DFT results

With LDA on r2SCAN+rVV10 geometries, we obtain for a slab model of the tetragonal ZrO₂ (001) surface (P42/nmc, free-standing, 4 cation layers) (indexed on a 3.6 × 3.6 × 5.2 Å cell, with 2 H2O taken up on each face per 26 Å² cell) (remark: not checked against measurements; the film left that phase as it relaxed, and what it became depends on the search; sensitive to the arrangement of H) an absolute vacuum-level difference between the two surfaces of 0.00 eV. With r2SCAN on r2SCAN+rVV10 geometries, we obtain for a free-standing (111) film of 5 cation layers cut from monoclinic (P21/c) HfO2 (with 4 HF taken up on each face per 49 Å² cell) (remark: not checked against measurements; sensitive to the arrangement of H) an absolute vacuum-level difference between the two surfaces of 0.00 eV. Calculations on a substrate-free Hf₀.₅Zr₀.₅O₂ film 6 cation layers thick, cut parallel to the (001) plane of the monoclinic P21/c crystal (Hf and Zr in alternate planes, with 2 × (O replaced by NH) on each face per 27 Å² cell) with LDA on r2SCAN+rVV10 geometries (remark: not checked against measurements; sensitive to the arrangement of H) yield an absolute vacuum-level difference between the two surfaces of 0.39 eV.